gas-phase ion-pair formation e⁻ + SnMe(NH2) → Sn(NH2)⁺ + CH3⁻ + e⁻
functional: PBE0-D3(BJ)//ωB97X-D3(BJ)
remark: not checked against measurements
thermochemical reaction threshold ΔE(0 K): 9.11 eV

an isolated pair of neutral Na and Sc atoms, lowest electronic state found
functional: scalar-relativistic r2SCAN
E_HOMO at R = 2.6 Å: -2.64 eV
E_HOMO at R = 2.8 Å: -2.64 eV